| Compound | System | Functional | Defect bond length d_P-N (shortest) [angstrom] |
|---|---|---|---|
| β-Si$_{3}$N$_{4}$ | complex formed by a substitutional titanium impurity at the silicon site and a substitutional phosphorus impurity at the silicon site, charge 0, C1 symmetry | RPBE at r²SCAN's lattice | 1.591 |